DFT results

Within DD-PBE0 on HSE06 geometries, a vacancy of Ge next to interstitial H in diamond-cubic Ge (space group Fd-3m) (at the measured lattice, charge 0, spin 1/2, about Cs symmetry, nucleus: Ge with 4 Ge at 2.44 to 2.49 Å, 5.89 Å from the atom with the most spin, mean of 2 alike) (remark: probably depends on the cell's size; sensitive to the k-mesh; rough, as it's sensitive to the k-mesh; the isotropic part lacks core polarization) is found to have an isotropic hyperfine coupling A_iso of the ⁷³Ge nucleus of -7.50 MHz and an anisotropic ⁷³Ge hyperfine coupling constant b (A∥ = a + 2b) of -1.99 MHz.
Within r2SCAN+rVV10 on rescaled rev-vdW-DF2 geometries, atomic Si on the Cu(100) surface (1.7 Si atoms/nm², most stable site) (remark: the same calculation in rev-vdW-DF2 missed its lab check on pure metals) is found to have an adsorption energy of Si from solid Si, negative for exothermic adsorption of -0.05 eV.